{"formula": "bare α-quartz SiO2(0001), closed by siloxane bridges", "case": "etch step (*O)2SiF2 + H2O(g) → (*O)SiF2(OH) + *OH (H2O breaking the Si-O back bond; once the site has reacted with 2 HF), surface area of 1.44 nm² per cell", "xc": "r2SCAN+rVV10", "remark": "this method missed its lab check on barriers", "activation barrier (from the adsorbed state) [eV]": 0.98, "transition-state energy (relative to the separated reactants) [eV]": 0.63, "reverse barrier [eV]": 0.85}
{"formula": "germanium (100)-(2×1) surface whose dimers each carry one OH and one H, with OH always on the same side of the row", "case": "etch step (*Ge)2(*GeH)Ge(OH) + HCl(g) → (*Ge)2GeCl(OH) + *GeH2 (HCl breaking the Ge-Ge dimer bond), at the Ge (initially O 1.80 Å, Ge 2.44/2.45/2.51 Å) where the 2.51 Å bond breaks, 1.28 nm² cell area", "xc": "r2SCAN+rVV10", "remark": "this method missed its lab check on barriers; a higher saddle may lie on the way; a lower path may exist; a proton is already shared or passed in the adsorbed state", "activation barrier (from the adsorbed state) [eV]": 1.64}
{"formula": "H/Si(001)-(2×1), H-covered everywhere but the reaction site", "case": "reaction PCl3(g) → PCl2* + Cl* (dissociative adsorption) at neighbouring atoms of two dimers in one row (bare Si and bare Si), A = 2.36 nm² per surface cell", "xc": "RPBE//r2SCAN+rVV10", "remark": "r2SCAN+rVV10 missed its lab check on barriers", "activation barrier (from the adsorbed state) [eV]": 0.08, "transition-state energy (relative to the separated reactants) [eV]": -0.06, "reverse barrier [eV]": 2.30}
{"formula": "β-Si3N4(0001) with 6.0 NH2 and 6.0 NH per nm²", "case": "reaction N-H* + Ti(C5Me5)(OMe)3 → N-Ti(C5Me5)(OMe)2* + MeOH (first ligand exchange), 1.50 nm² cell", "xc": "HSE06-D3(BJ)//r2SCAN+rVV10", "remark": "r2SCAN+rVV10 missed its lab check on barriers", "activation barrier (from the adsorbed state) [eV]": 1.42, "transition-state energy (relative to the separated reactants) [eV]": 0.43, "reverse barrier (from the adsorbed products) [eV]": 0.98, "overall barrier (largest rise from any state to a later one, desorption included) [eV]": 1.42}